Crystal, Symmetry, Method, Result, observed
PbAm3I8, "P3m1, no. 156", r2SCAN+rVV10, magnetisation 0.48 T, -
SrPaMoO6, "P-31c, no. 163", r2SCAN meta-GGA, magnetisation 0.084 T, -
LaY4Mg5, P4/mmm, r2SCAN meta-GGA, magnetisation 0.009 T; spin polarisation at Fermi level -8 %, -
VNi14In, "P4/mmm, no. 123", r2SCAN meta-GGA, magnetisation 0.43 T; spin polarisation at Fermi level -75 %, -
Y5Pd2Ag, "I4/mcm, no. 140", r2SCAN meta-GGA, magnetisation 0.036 T; spin polarisation at Fermi level 3 %, -
NiMn7(PO4)12, "P1, no. 1", r2SCAN+U, magnetisation 0.075 T; spin polarisation at Fermi level 100 %, -
Tl2U3NpO12, R-3m, r2SCAN meta-GGA, magnetisation 0.097 T, -
ZrCo5B2, Immm, r2SCAN meta-GGA, magnetisation 0.82 T; spin polarisation at Fermi level -38 %, -
FeCo4, R-3m, r2SCAN meta-GGA, magnetisation 2.20 T; spin polarisation at Fermi level -64 %, Fe0.2Co0.8 (alloy): saturation moment per atom 1.95 μB
SrPd2F11, "I4/mcm, no. 140", r2SCAN meta-GGA, magnetisation 0.055 T; spin polarisation at Fermi level -96 %, -
BaCe2ZnS5, "I4/mcm, no. 140", r2SCAN meta-GGA, magnetisation 0.11 T, -
Sr2LuRhO6, "P21/c, no. 14", r2SCAN meta-GGA, magnetisation 0.18 T; spin polarisation at Fermi level -100 %, -
KPdH2Cl8, "P-1, no. 2", r2SCAN+rVV10, magnetisation 0.042 T, -
MgNi2IrO6, "R3, no. 146", r2SCAN+U, magnetisation 0.11 T, -
CsCrF6, R-3m, r2SCAN+U, magnetisation 0.083 T, -
Na2US3, C2/m, r2SCAN meta-GGA, magnetisation 0.17 T; spin polarisation at Fermi level 100 %, -
Ni2Pt6Al, "C2/m, no. 12", r2SCAN meta-GGA, magnetisation 0.24 T; spin polarisation at Fermi level -26 %, -
Cs2KPa2O7, "I4/mmm, no. 139", r2SCAN meta-GGA, magnetisation 0.039 T; spin polarisation at Fermi level -40 %, -
In2UBr4Cl2, "C2/m, no. 12", r2SCAN+U, magnetisation 0.073 T, -
Nb2MoCo, "P4/mmm, no. 123", r2SCAN meta-GGA, magnetisation 0.26 T; spin polarisation at Fermi level 45 %, -
Ti2CuAl, P4/mmm, r2SCAN meta-GGA, magnetisation 0.34 T; spin polarisation at Fermi level 11 %, -
Rb2V3MoF12, "R-3m, no. 166", r2SCAN+U, magnetisation 0.44 T; spin polarisation at Fermi level 100 %, -
Nb2VFe, "P4/mmm, no. 123", r2SCAN meta-GGA, magnetisation 0.075 T; spin polarisation at Fermi level 15 %, -
Ti3MnIr4, P4/mmm, r2SCAN meta-GGA, magnetisation 0.59 T; spin polarisation at Fermi level 22 %, -
Rb6I2BrCl2, "C2/m, no. 12", r2SCAN+rVV10, magnetisation 0.023 T; spin polarisation at Fermi level 42 %, -
ScCo6Zn6, "Immm, no. 71", r2SCAN meta-GGA, magnetisation 0.59 T; spin polarisation at Fermi level 24 %, -
V(SO4)F, "P-1, no. 2", r2SCAN+U, magnetisation 0.27 T, -
FeNiGa2, P4/mmm, r2SCAN meta-GGA, magnetisation 0.54 T; spin polarisation at Fermi level 18 %, -
VOF2, "P1, no. 1", r2SCAN+U, magnetisation 0.078 T, -
CuMn3Cr8S16, "R3m, no. 160", r2SCAN meta-GGA, magnetisation 0.87 T; spin polarisation at Fermi level 100 %, -
InCrSe2, "R3m, no. 160", r2SCAN meta-GGA, magnetisation 0.39 T; spin polarisation at Fermi level 78 %, -
Co3Pt12Cu, "P4/mmm, no. 123", r2SCAN meta-GGA, magnetisation 0.46 T; spin polarisation at Fermi level -2 %, -